Calculated properties

Si(100)-(2×1) with F-saturated dimers (1 F on each dimer Si), one impact of a neutral 25 eV Ar atom, incident along the normal, on a line that passes 1.28 Å from F 1.5 Å above the top and 1.26 Å from Si at the top, slab at 0 K, at the moment of the greatest force on the projectile
functional: r2SCAN+rVV10 on r2SCAN geometries
remark: not checked against measurements; one trajectory, not a mean
relative potential energy (reference: substrate at rest, projectile far from the surface): 4.40 eV

bare Pt(111) surface, one impact of a neutral 6.8 eV Xe atom, incident at 45° from the normal, on a line that passes 1.31 Å from Pt at the top and 1.61 Å from Pt at the top, slab at 0 K, at the moment of the greatest force on the projectile
functional: RPBE on r2SCAN geometries
remark: not checked against measurements; one trajectory, not a mean
relative potential energy (reference: substrate at rest, projectile far from the surface): 3.49 eV